Computed values

compound, symmetry, method, result
monoclinic cesium tetraiodomercurate(II) (Cs2HgI4), "P21/m, #11", r2SCAN+rVV10, pressure coefficient of the mean refractive index 87.63 10⁻³ per GPa; max. AOFM for longitudinal acoustic waves 287.8 10⁻¹⁵ s³/kg; maximum Brillouin figure of merit n⁷p²/(ρv) 1053.1 10⁻⁹ m² s/kg
monoclinic rubidium azide (RbN3), "C2/m, #12", r2SCAN+rVV10, pressure coefficient of the mean refractive index 34.48 10⁻³ per GPa; stress-optical constant C_max 79.8 per TPa; max. AOFM for longitudinal acoustic waves 53.38 10⁻¹⁵ s³/kg; maximum Brillouin figure of merit n⁷p²/(ρv) 1961.3 10⁻⁹ m² s/kg
vacancy-ordered double perovskite cesium hexabromotellurate, -, r2SCAN+rVV10, pressure coefficient of the mean refractive index 77.30 10⁻³ per GPa; stress-optical constant C_max 37.2 per TPa; max. AOFM for longitudinal acoustic waves 153.49 10⁻¹⁵ s³/kg; maximum Brillouin figure of merit n⁷p²/(ρv) 973.6 10⁻⁹ m² s/kg
tetragonal MgK2H4, "I4/mmm, #139", r2SCAN+rVV10, pressure coefficient of the mean refractive index 6.48 10⁻³ per GPa; stress-optical constant C_max 8.63 per TPa; max. AOFM for longitudinal acoustic waves 1.33 10⁻¹⁵ s³/kg; maximum Brillouin figure of merit n⁷p²/(ρv) 74.0 10⁻⁹ m² s/kg
orthorhombic tellurium dioxide (TeO2), "Fdd2, #43", r2SCAN+rVV10, pressure coefficient of the mean refractive index 19.28 10⁻³ per GPa; max. AOFM for longitudinal acoustic waves 27.5 10⁻¹⁵ s³/kg; maximum Brillouin figure of merit n⁷p²/(ρv) 360.5 10⁻⁹ m² s/kg
Cs2PbGeBr6, P21/m, r2SCAN+rVV10, pressure coefficient of the mean refractive index 83.69 10⁻³ per GPa; stress-optical constant C_max 17.49 per TPa; max. AOFM for longitudinal acoustic waves 203.6 10⁻¹⁵ s³/kg; maximum Brillouin figure of merit n⁷p²/(ρv) 1228.5 10⁻⁹ m² s/kg
rhombohedral InNaI2, "R-3m, #166", r2SCAN+rVV10, pressure coefficient of the mean refractive index 50.29 10⁻³ per GPa; stress-optical constant C_max 84.01 per TPa; max. AOFM for longitudinal acoustic waves 105.8 10⁻¹⁵ s³/kg; maximum Brillouin figure of merit n⁷p²/(ρv) 1327 10⁻⁹ m² s/kg
triclinic KAsSe2, "P-1, #2", r2SCAN+rVV10, pressure coefficient of the mean refractive index 99.10 10⁻³ per GPa; max. AOFM for longitudinal acoustic waves 367.86 10⁻¹⁵ s³/kg
scheelite-type BiLiF4, -, r2SCAN+rVV10, pressure coefficient of the mean refractive index 2.76 10⁻³ per GPa; stress-optical constant C_max 12.8 per TPa; max. AOFM for longitudinal acoustic waves 1.43 10⁻¹⁵ s³/kg; maximum Brillouin figure of merit n⁷p²/(ρv) 34.3 10⁻⁹ m² s/kg
orthorhombic InK3P2, "Ibam, #72", r2SCAN+rVV10, pressure coefficient of the mean refractive index -16.75 10⁻³ per GPa; stress-optical constant C_max 30.57 per TPa; max. AOFM for longitudinal acoustic waves 26.4 10⁻¹⁵ s³/kg; maximum Brillouin figure of merit n⁷p²/(ρv) 98.6 10⁻⁹ m² s/kg
monoclinic Cs2GeTeSe2, "C2/m, #12", r2SCAN+rVV10, pressure coefficient of the mean refractive index 93.78 10⁻³ per GPa; stress-optical constant C_max 180 per TPa; max. AOFM for longitudinal acoustic waves 629.66 10⁻¹⁵ s³/kg; maximum Brillouin figure of merit n⁷p²/(ρv) 1350.6 10⁻⁹ m² s/kg
SnGeF4, P21, r2SCAN+rVV10, pressure coefficient of the mean refractive index 36.73 10⁻³ per GPa; stress-optical constant C_max 18.1 per TPa; max. AOFM for longitudinal acoustic waves 48.48 10⁻¹⁵ s³/kg; maximum Brillouin figure of merit n⁷p²/(ρv) 537.3 10⁻⁹ m² s/kg
orthorhombic cesium dibromoiodide (CsIBr2), "Pnma, #62", r2SCAN+rVV10, pressure coefficient of the mean refractive index 83.11 10⁻³ per GPa; stress-optical constant C_max 102.1 per TPa; max. AOFM for longitudinal acoustic waves 304.89 10⁻¹⁵ s³/kg; maximum Brillouin figure of merit n⁷p²/(ρv) 2654.9 10⁻⁹ m² s/kg
Ge2(SH)2S3, Fdd2, r2SCAN+rVV10, pressure coefficient of the mean refractive index 55.50 10⁻³ per GPa; stress-optical constant C_max 30.25 per TPa; max. AOFM for longitudinal acoustic waves 73.7 10⁻¹⁵ s³/kg; maximum Brillouin figure of merit n⁷p²/(ρv) 1426.6 10⁻⁹ m² s/kg
rhombohedral ScMg2SbO6, "R3, #146", r2SCAN meta-GGA, pressure coefficient of the mean refractive index -0.97 10⁻³ per GPa; stress-optical constant C_max 3.65 per TPa; max. AOFM for longitudinal acoustic waves 0.61 10⁻¹⁵ s³/kg; maximum Brillouin figure of merit n⁷p²/(ρv) 5.4 10⁻⁹ m² s/kg
monoclinic W2RbSbO8, "Cc, #9", r2SCAN+rVV10, pressure coefficient of the mean refractive index 45.88 10⁻³ per GPa; stress-optical constant C_max 16.09 per TPa; max. AOFM for longitudinal acoustic waves 147.8 10⁻¹⁵ s³/kg; maximum Brillouin figure of merit n⁷p²/(ρv) 2810.9 10⁻⁹ m² s/kg
rhombohedral AlAuS2, "R-3m, #166", r2SCAN+rVV10, pressure coefficient of the mean refractive index 14.48 10⁻³ per GPa; stress-optical constant C_max 33.4 per TPa; max. AOFM for longitudinal acoustic waves 28.68 10⁻¹⁵ s³/kg; maximum Brillouin figure of merit n⁷p²/(ρv) 701 10⁻⁹ m² s/kg
SrIBr, Pnma, r2SCAN+rVV10, pressure coefficient of the mean refractive index 18.80 10⁻³ per GPa; stress-optical constant C_max 8.7 per TPa; max. AOFM for longitudinal acoustic waves 13.76 10⁻¹⁵ s³/kg; maximum Brillouin figure of merit n⁷p²/(ρv) 244.2 10⁻⁹ m² s/kg
inverse perovskite lithium barium hydride, -, r2SCAN+rVV10, pressure coefficient of the mean refractive index 11.49 10⁻³ per GPa; stress-optical constant C_max 10.54 per TPa; max. AOFM for longitudinal acoustic waves 4.84 10⁻¹⁵ s³/kg; maximum Brillouin figure of merit n⁷p²/(ρv) 244 10⁻⁹ m² s/kg
tetragonal rubidium hexabromotellurate, -, r2SCAN+rVV10, pressure coefficient of the mean refractive index 71.68 10⁻³ per GPa; stress-optical constant C_max 54.2 per TPa; max. AOFM for longitudinal acoustic waves 166.76 10⁻¹⁵ s³/kg; maximum Brillouin figure of merit n⁷p²/(ρv) 1201.6 10⁻⁹ m² s/kg
orthorhombic RhOF, "Pmn21, #31", r2SCAN meta-GGA, pressure coefficient of the mean refractive index -20.47 10⁻³ per GPa; stress-optical constant C_max 49.9 per TPa; max. AOFM for longitudinal acoustic waves 217.91 10⁻¹⁵ s³/kg; maximum Brillouin figure of merit n⁷p²/(ρv) 4344.2 10⁻⁹ m² s/kg
LiAlTe2, I-42d, r2SCAN+rVV10, pressure coefficient of the mean refractive index 14.48 10⁻³ per GPa; stress-optical constant C_max 40.78 per TPa; max. AOFM for longitudinal acoustic waves 11.6 10⁻¹⁵ s³/kg; maximum Brillouin figure of merit n⁷p²/(ρv) 297.2 10⁻⁹ m² s/kg
cubic indium telluride chloride (InTeCl), "P213, #198", r2SCAN+rVV10, pressure coefficient of the mean refractive index 22.20 10⁻³ per GPa; max. AOFM for longitudinal acoustic waves 83.74 10⁻¹⁵ s³/kg; maximum Brillouin figure of merit n⁷p²/(ρv) 1453.9 10⁻⁹ m² s/kg
orthorhombic potassium trichloride (KCl3), "Pnnm, #58", r2SCAN meta-GGA, pressure coefficient of the mean refractive index 73.15 10⁻³ per GPa; max. AOFM for longitudinal acoustic waves 204.19 10⁻¹⁵ s³/kg; maximum Brillouin figure of merit n⁷p²/(ρv) 1790.2 10⁻⁹ m² s/kg
tetragonal MgCs2H4, "I4/mmm, #139", r2SCAN+rVV10, pressure coefficient of the mean refractive index 27.52 10⁻³ per GPa; stress-optical constant C_max 8.08 per TPa; max. AOFM for longitudinal acoustic waves 19.24 10⁻¹⁵ s³/kg; maximum Brillouin figure of merit n⁷p²/(ρv) 225 10⁻⁹ m² s/kg
orthorhombic barium cyanamide (BaCN2), "Pnma, #62", r2SCAN+rVV10, pressure coefficient of the mean refractive index 17.27 10⁻³ per GPa; stress-optical constant C_max 49.3 per TPa; max. AOFM for longitudinal acoustic waves 42.17 10⁻¹⁵ s³/kg; maximum Brillouin figure of merit n⁷p²/(ρv) 903.9 10⁻⁹ m² s/kg
cubic Rh2CdO4, "Fd-3m, #227", r2SCAN meta-GGA, pressure coefficient of the mean refractive index -5.21 10⁻³ per GPa; stress-optical constant C_max 29.01 per TPa; max. AOFM for longitudinal acoustic waves 26.02 10⁻¹⁵ s³/kg; maximum Brillouin figure of merit n⁷p²/(ρv) 119.7 10⁻⁹ m² s/kg
monoclinic ScBaTlBr6, "Pc, #7", r2SCAN+rVV10, pressure coefficient of the mean refractive index 51.72 10⁻³ per GPa; stress-optical constant C_max 19.19 per TPa; max. AOFM for longitudinal acoustic waves 117.8 10⁻¹⁵ s³/kg; maximum Brillouin figure of merit n⁷p²/(ρv) 871.4 10⁻⁹ m² s/kg
K2LiAlH6, Fm-3m, r2SCAN+rVV10, pressure coefficient of the mean refractive index 7.56 10⁻³ per GPa; stress-optical constant C_max 14.4 per TPa; max. AOFM for longitudinal acoustic waves 2.14 10⁻¹⁵ s³/kg; maximum Brillouin figure of merit n⁷p²/(ρv) 128 10⁻⁹ m² s/kg
KNaSb2S4, C2, r2SCAN+rVV10, pressure coefficient of the mean refractive index 75.02 10⁻³ per GPa; stress-optical constant C_max 129.5 per TPa; max. AOFM for longitudinal acoustic waves 305.61 10⁻¹⁵ s³/kg; maximum Brillouin figure of merit n⁷p²/(ρv) 6236.3 10⁻⁹ m² s/kg
rhombohedral ScLiSe2, "R-3m, #166", r2SCAN+rVV10, pressure coefficient of the mean refractive index 19.44 10⁻³ per GPa; stress-optical constant C_max 10.39 per TPa; max. AOFM for longitudinal acoustic waves 30.31 10⁻¹⁵ s³/kg; maximum Brillouin figure of merit n⁷p²/(ρv) 875 10⁻⁹ m² s/kg
rhombohedral potassium hexafluoroaurate (KAuF6), "R-3, #148", r2SCAN meta-GGA, pressure coefficient of the mean refractive index 30.35 10⁻³ per GPa; stress-optical constant C_max 12.4 per TPa; max. AOFM for longitudinal acoustic waves 23.45 10⁻¹⁵ s³/kg